Computed values

gaseous IrO2H2, name: dihydridodioxoiridium / ωB97M-V without VV10//ωB97X-D3(BJ) (remark: not checked against measurements) / mean electronic polarisability at zero frequency: 6.70 Å³
gaseous InMe(PH3), name: methyl(phosphine)indium / ωB97M-V without VV10//ωB97X-D3(BJ) (remark: not checked against measurements) / mean electronic polarisability at zero frequency: 14.8 Å³
gaseous CrCl3, name: chromium trichloride / ωB97M-V without VV10//ωB97X-D3(BJ) (remark: not checked against measurements) / mean electronic polarisability at zero frequency: 11.6 Å³
gaseous OsMe4, name: tetramethylosmium / ωB97M-V without VV10//ωB97X-D3(BJ) (remark: not checked against measurements) / mean electronic polarisability at zero frequency: 14.9 Å³
gaseous SiCl(OMe)3, name: chlorotrimethoxysilane / ωB97M-V without VV10//ωB97X-D3(BJ) (remark: not checked against measurements) / mean electronic polarisability at zero frequency: 12.7 Å³
gaseous TaF4(SMe), name: tetrafluoro(methanethiolato)tantalum / ωB97M-V without VV10//ωB97X-D3(BJ) (remark: not checked against measurements) / mean electronic polarisability at zero frequency: 11.2 Å³
gaseous AsH2I, name: iodoarsine / ωB97M-V without VV10//ωB97X-D3(BJ) (remark: not checked against measurements) / mean electronic polarisability at zero frequency: 10.3 Å³
gaseous P(CF3), name: (trifluoromethyl)phosphorus / ωB97M-V without VV10//ωB97X-D3(BJ) (remark: not checked against measurements) / mean electronic polarisability at zero frequency: 6.13 Å³